DFT results

Calculations on a Ga atom (bonded to 4 O; 2.79 Å from the defect) at interstitial H (charge -1; as H on metal; nearest metals In at 1.8 Å, In at 2.0 Å, Ga at 2.8 Å, Zn at 3.3 Å and Zn at 3.4 Å) in amorphous InGaZnO_x (In/Ga/Zn molar ratio 4/2/3) with HSE06 on r²SCAN geometries (remark: such values missed their lab check; a learned potential made the glass; usually not the lowest form at this charge; includes a lasting rearrangement of the glass) yield a quadrupole coupling C_Q of ⁷¹Ga of -16.7 MHz.
Calculations on a Ga atom (neighbours O at 1.93, 1.97, 1.98, 2.02 and 2.34 Å; H at 1.62 Å; nearest metal Ga at 2.83 Å; 1.62 Å from the defect) at interstitial H (charge -1; as H on metal; nearest metals Ga at 1.6 Å, Ga at 2.2 Å, Ga at 3.2 Å, Ga at 3.3 Å and In at 3.4 Å) in amorphous In-Ga-Zn oxide (In:Ga:Zn = 1:4:1) with LAK on r²SCAN geometries (remark: such values missed their lab check; a learned potential made the glass; usually not the lowest form at this charge; includes a lasting rearrangement of the glass; the sign means little, as η is near 1) yield a quadrupole coupling C_Q of ⁷¹Ga of 23.8 MHz and a field-gradient asymmetry η of 0.93.
With r²SCAN with semicore states, we obtain for a Ga atom (bonded to 5 O at 1.85 to 2.12 Å) in amorphous form of Ga2O3 (defect-free, quenched sample 1) (remark: such values missed their lab check; a learned potential made the glass) a quadrupole coupling C_Q of ⁷¹Ga of -24.0 MHz.
Calculations on a Ga atom (bonded to 5 O; 2.54 Å from the defect) at an O vacancy holding two H (charge +2; as one H on metal and a hydroxyl; the missing O was bonded to 3 In and 1 Zn; nearest metals In at 2.0 Å, In at 2.3 Å, In at 2.4 Å, Zn at 2.4 Å and Zn at 3.0 Å) in amorphous form of InGaZnO4 with LAK on r²SCAN geometries (remark: such values missed their lab check; a learned potential made the glass) yield a quadrupole coupling C_Q of ⁷¹Ga of 9.3 MHz.
Calculations on a Ga atom (bonded to 5 O; to 4 O without the defect; 2.86 Å from the defect) at an O vacancy (charge 0; the missing O was bonded to 1 In and 2 Ga; nearest metals In at 1.6 Å, Ga at 1.7 Å, Ga at 2.9 Å, In at 3.1 Å and Zn at 3.4 Å) in amorphous InGaZnO_x (In/Ga/Zn molar ratio 1/2/1) with LAK on r²SCAN geometries (remark: such values missed their lab check; a learned potential made the glass; includes a lasting rearrangement of the glass) yield a quadrupole coupling C_Q of ⁷¹Ga of 22.2 MHz.
Calculations on a Ga atom (bonded to 4 O; 3.02 Å from the defect) at an O vacancy (charge +2; the missing O was bonded to 2 Ga and 1 Zn; nearest metals Zn at 2.6 Å, Ga at 2.9 Å, Ga at 3.0 Å, Ga at 3.1 Å and Ga at 3.2 Å) in amorphous Ga-Zn oxide (Ga:Zn = 2:1) with r2SCAN meta-GGA (remark: such values missed their lab check; a learned potential made the glass) yield a quadrupole coupling C_Q of ⁷¹Ga of 22.6 MHz and a field-gradient asymmetry η of 0.59.
With HSE06 on r²SCAN geometries, we obtain for a Ga atom (bonded to 4 O; 3.45 Å from the defect) at an O vacancy (charge +2; the missing O was bonded to 3 Ga and 1 Zn; nearest metals Ga at 1.9 Å, Zn at 2.4 Å, Ga at 2.4 Å, Ga at 2.5 Å and Ga at 3.2 Å) in amorphous gallium-zinc oxide (5:1 Ga:Zn) (remark: such values missed their lab check; a learned potential made the glass) a quadrupole coupling C_Q of ⁷¹Ga of 13.7 MHz.
Calculations on a Ga atom (bonded to 4 O at 1.81 to 1.92 Å) in amorphous gallium-zinc oxide (1:2 Ga:Zn) (defect-free, quenched sample 2) with r2SCAN meta-GGA (remark: such values missed their lab check; a learned potential made the glass) yield a quadrupole coupling C_Q of ⁷¹Ga of 21.8 MHz and a field-gradient asymmetry η of 0.19.
Calculations on a Ga atom (neighbours O at 1.80, 1.83 and 1.85 Å; H at 1.69 Å; nearest metal Ga at 3.11 Å; 1.69 Å from the defect) at an O vacancy holding one H (charge +1; as H on metal; the missing O was bonded to 2 In and 2 Ga; nearest metals Ga at 2.0 Å, In at 2.1 Å, Ga at 2.3 Å, In at 2.7 Å and Ga at 3.3 Å) in amorphous In-Ga oxide (In:Ga = 3:1) with LAK on r²SCAN geometries (remark: such values missed their lab check; a learned potential made the glass; the sign means little, as η is near 1) yield a quadrupole coupling C_Q of ⁷¹Ga of -18.2 MHz and a field-gradient asymmetry η of 0.92.
With HSE06 on r²SCAN geometries, we obtain for a Ga atom (bonded to 4 O; 3.44 Å from the defect) at interstitial H (charge +1; as a hydroxyl; nearest metals In at 2.7 Å, In at 2.7 Å, Ga at 2.8 Å, In at 2.8 Å and In at 2.9 Å) in amorphous In-Ga oxide (In:Ga = 1:1) (remark: such values missed their lab check; a learned potential made the glass; includes a lasting rearrangement of the glass) a quadrupole coupling C_Q of ⁷¹Ga of -20.8 MHz.
Calculations on a Ga atom (bonded to 4 O; 3.47 Å from the defect) at an O vacancy holding one H (charge +1; as H on metal; the missing O was bonded to 3 In and 1 Zn; nearest metals In at 1.9 Å, In at 2.2 Å, In at 2.3 Å, Ga at 3.5 Å and Zn at 3.5 Å) in amorphous InGaZnO_x (In/Ga/Zn molar ratio 2/1/1) with LAK on r²SCAN geometries (remark: such values missed their lab check; a learned potential made the glass; includes a lasting rearrangement of the glass; the sign means little, as η is near 1) yield a quadrupole coupling C_Q of ⁷¹Ga of -5.7 MHz.
Calculations on a Ga atom (bonded to 4 O at 1.83 to 1.93 Å) in amorphous InGaZnO_x (In/Ga/Zn molar ratio 2/2/1) (defect-free, quenched sample 8) with HSE06 on r²SCAN geometries (remark: such values missed their lab check; a learned potential made the glass) yield a quadrupole coupling C_Q of ⁷¹Ga of 12.6 MHz.